With r2SCAN meta-GGA, we obtain for Hf5Ti3Ru2 intermetallic (P1) a formation energy of -0.29 eV/atom.
Calculations on a (010) slab of TiNbRu3Al intermetallic (Amm2) (4.3 Å film) with rMS-RPBEl yield a work function of 4.45 eV.
Calculations on Mg2SbAsTe4Br2 (Cm) with DFT (PBEsol) yield a calculated band gap of 1.11 eV.
Calculations on a neutral Fe vacancy in cubic perovskite SrFeO3 (Pm-3m) (35-atom cell, from the pure elements) with DFT (PBEsol) yield a formation energy of 4.74 eV.
With MS1, we obtain for the (111) surface of L12 YPd3 (Pm-3m) (4.7 Å film) a density of states within about 0.2 eV of the Fermi level of 0.543 states/eV per atom.
Calculations on a neutral Ag vacancy in scandium silver selenide (ScAgSe2) (P-421m) (32-atom cell, from the pure elements) with DFT (PBEsol) yield a formation energy of 0.59 eV.
Calculations on a neutral Li interstitial in Cd3Hg2S4Te (Imm2) (30-atom cell, from the pure elements) with DFT-LDA (remark: doubtful: it includes the strain energy of another functional's geometry) yield a formation energy of -0.89 eV.
With r2SCAN meta-GGA, we obtain for Au substituting for Ag in AgCu7 intermetallic (Fmmm) (1 in 4) a substitution energy of -0.53 eV.
With DFT (PBEsol), we obtain for FeCoPt6 intermetallic (Fm-3m) a density of states within about 0.4 eV of the Fermi level of 1.193 states/eV per atom, a spin polarisation near the Fermi level of -40.92 %, a shear modulus (Hill average) of 99.64 GPa, a Young's modulus (Hill average) of 265.0 GPa, an elastic constant C11 of 354.5 GPa and an elastic constant C12 of 211.6 GPa.
Calculations on Ca2Al2O5 (Fmmm) with HSE06 hybrid DFT yield a lattice constant a of 7.447 Å, a lattice constant b of 7.643 Å and a lattice constant c of 14.40 Å.
With r2SCAN meta-GGA, we obtain for Ga substituting for Zn (site 2 of 3) in ScHf2Zn9 intermetallic (C2/m) (1 in 27) a substitution energy of -0.09 eV.
With WC, we obtain for the (11-20) surface of AuSn2Bi (R3m) (6.4 Å film) (remark: doubtful) a density of states within about 0.2 eV of the Fermi level of 0.470 states/eV per atom.